First-principles data

r2SCAN gives MgCuBa2Sb2F14 (space group P-1) an average volume per atom of 15 Å^3/atom.